K3PtAu3 in Cmcm / r²SCAN, from the optical spectrum / Drude plasma frequency 2.86 eV
Ga3Mo4Se11 in P321 / r²SCAN+rVV10 / enthalpy of formation -0.72 eV/atom
Cd2GeSiAs4 in I-4 / r²SCAN+rVV10 / elastic shear modulus 32 GPa / tensile modulus 84 GPa
β-MnO2 / r2SCAN / elastic shear modulus 119 GPa / tensile modulus 308 GPa
Se2S in C2, temperature: 600, bands: hse06, carriers: holes, doping: 19 / phonons at Γ and the response to a field (r²SCAN) / low-frequency dielectric constant used as input to AMSET 6.9 / effective polar phonon energy 19 meV
Sc17CO6N10 in C2/m / r2SCAN / energy relative to the most stable decomposition products 2 meV per atom / E_coh per atom 6.70 eV/atom / DOS at EF 0.19 per eV per atom
CuGaGeSiAs4 in I-4, temperature: 300 / Boltzmann equation in the hybrid HSE06 / directionally averaged HSE06 κL at 300 K 23.4 W/m·K / smallest principal value of the HSE06 BTE lattice thermal conductivity tensor at 300 K 21.86 W/m·K / lattice thermal conductivity anisotropy ratio κ_max/κ_min at 300 K (BTE, HSE06) 1.11 / HSE06 mean relative line width of the phonon modes at 300 K from the Peierls-Boltzmann equation 0.54 % / κC/(κP + κC) at 300 K (phonon BTE, HSE06) 0.35 %
NaCuMn4Te6 in Cm, wavelength: 633, thickness: 10 / r2SCAN / colour coordinate b* -8 / C* value in CIELAB colour space 10 / total solar absorptance of a smooth, flat surface 75 % / T_vis (daylight, 10 nm thick film) 79 % / width of the hyperbolic energy window 0.00 eV / polarization-dependent reflectance difference (633 nm) 2 points
FeWO4 in P2/c, (11-1)-oriented surface / r2SCAN / surface energy σ 0.50 J m⁻²
La3Ag in I4/mcm / a learned potential, harmonic, on a structure that the potential relaxed and DFT didn't / lowest zone-center optical phonon frequency (MLIP, imaginary shown as negative) -23 cm^-1 / ML-potential frequency of the top Gamma-point phonon excluding the LO shift 129 cm^-1 / lowest cell-doubling zone-boundary phonon frequency (MLIP, imaginary modes shown as negative) -10 cm^-1 / largest imaginary phonon frequency from a machine-learning potential (given as negative, 0 if none) -23 cm^-1 / phonon ω_max (MLIP) 129 cm^-1
skutterudite Sn3Ir2S3 / HSE06 / calculated minimum direct band gap 1.40 eV
KTlS in Pnma, (001) surface / PBEsol / surface energy σ 0.22 J m⁻²